{"compound": "glassy InGaZnO4", "system": "Ga atom (neighbours O at 1.86, 1.89, 1.94, 2.07 and 2.08 Å; nearest metal Ga at 3.05 Å; 2.65 Å from the defect) at interstitial H (charge +1; as a hydroxyl; nearest metals Ga at 2.4 Å, Ga at 2.7 Å, Zn at 2.7 Å, Ga at 2.8 Å and Ga at 3.2 Å)", "method": "r2SCAN ΔSCF", "remark": "not checked against measurements; a learned potential made the glass; includes a lasting rearrangement of the glass; without the cell's charged background, about 0.2 eV higher per unit of positive charge", "ΔE_B(Ga 2p) with respect to the pristine-film Ga average [eV]": 0.45}